1. junction between AlGaSb (Al content 68.75%) and MgSTe (Te content 43.75%) (substrate: Al0.6875Ga0.3125Sb(110)): HSE06 + spin-orbit coupling (remark: this method failed a lab check: barrier for electrons) electron barrier from Al0.6875Ga0.3125Sb into MgS0.5625Te0.4375 -0.284 eV
2. ScNi2Ga/6H-SiC(000-1): r2SCAN areal energy density of the interface 1.30 J/m^2
3. monoclinic ZrO2(11-1)/monoclinic TaON(11-1) junction: r2SCAN+rVV10 W_sep 2.83 J/m^2, smallest cross-interface atomic separation 2.01 Å, interfacial dipole energy -0.44 eV
4. TaN/CdS(10-10): r2SCAN with HSE06 band edges (remark: this method failed a lab check: a barrier's change between two contacts on one III–V crystal; this method failed a lab check: a barrier's change between two nitrides or other such compounds on Si or Ge) n-type barrier height 0.20 eV, p-type barrier height 1.97 eV
5. Os(0001) on In2O3(01−12) (corundum structure): r2SCAN+rVV10 (remark: this method failed a lab check: a work of adhesion's change between two substrates) W_sep 2.29 J/m^2, work of adhesion (limited to the metal's work of cohesion) 2.29 J/m^2, contact angle θ 112 degrees
6. ZrRu2/GaP(110): r2SCAN with HSE06 band edges (remark: this method failed its lab check) n-type barrier height 1.00 eV, p-type barrier height 1.23 eV
7. Fm-3m PrH2(111) on Fm-3m YN(100): r2SCAN+rVV10 (remark: this method failed a lab check: work of separation) W_sep 1.16 J/m^2
8. Pt7Cu/c-BN(001): r2SCAN with HSE06 band edges (remark: this method failed its lab check) n-type barrier height 3.10 eV, p-type barrier height 2.68 eV
9. Pd2Ga/SiGe(001): r2SCAN areal energy density of the interface 0.48 J/m^2
10. trigonal CaMg2Sb2(0001)/cubic TlBr(100) junction: r2SCAN+rVV10 W_sep 0.40 J/m^2, smallest cross-interface atomic separation 2.65 Å, interfacial dipole energy 0.73 eV
11. Fm-3m SnF3(100) on I4/mmm Ba2SnO4(001): r2SCAN+rVV10 W_sep 1.25 J/m^2, smallest cross-interface atomic separation 2.15 Å, interfacial dipole energy 4.18 eV
12. hexagonal InN(0001)A/trigonal BiPO4(0001): r2SCAN+rVV10 with HSE06 band edges hole barrier from InN into BiPO4 1.23 eV